Computed values

crystal, space group, system, functional, ionization energy [eV]
(0 1 0) AuAlS3 surface, Cc, 11.3-Å-thick slab, PBEsol, 6.1
Ba2ScTaS6, R-3, "(11-20) surface, 10.6 Å film", WC, 5.7